Simulation summary

DFT (PBE) predicts that a neutral missing oxygen atom (VO) (next to 1 Ge) in GeHfO8TiZr (space group #82) (supercell of 24 atoms) has a calculated largest energy gap near the Fermi level of 2.114 eV and a calculated gap between the highest occupied and lowest unoccupied levels of 2.114 eV.
AM05 gives GeSi7 (space group #6) a calculated largest energy gap near the Fermi level of 0.251 eV and a calculated gap between the highest occupied and lowest unoccupied levels of 0.251 eV.
PBE0@PBE predicts that a neutral silicon-on-tin antisite (SiSn) (4-fold site) in GeO8SiSn2 (space group #82) (supercell of 24 atoms) has a calculated largest energy gap near the Fermi level of 3.763 eV and a calculated gap between the highest occupied and lowest unoccupied levels of 3.763 eV.
PBE+D3 gives a neutral missing arsenic atom (VAs) (site 2 of 6) in Al5As6In2P (space group #1) (supercell of 28 atoms) a calculated largest energy gap near the Fermi level of 0.241 eV and a calculated gap between the highest occupied and lowest unoccupied levels of 0.000 eV.